DFT results

crystal & space group & functional & modulus of rigidity [GPa] & Young's modulus (Y) [GPa] \\
\hline
YTc4Si2 & Cmmm, orthorhombic & PBEsol & 93 & 237 \\
BONH2 & Cc, monoclinic & r2SCAN & 79 & 181 \\
Ti3SeS5 & Pmn21, orthorhombic & r²SCAN+rVV10 & 38 & 90 \\
santarosaite (copper metaborate) & - & r2SCAN & 114 & 284 \\
CaBiF6 & R-3 & r2SCAN & 10 & 20 \\
TlAlO2 & R32, rhombohedral & r²SCAN+rVV10 & 43 & 110 \\
LaScO3 (lanthanum scandate) & Imma, orthorhombic & r2SCAN & 82 & 212 \\
ordered ZnAs0.5P0.5 & Pca21, orthorhombic & r2SCAN & 49 & 123 \\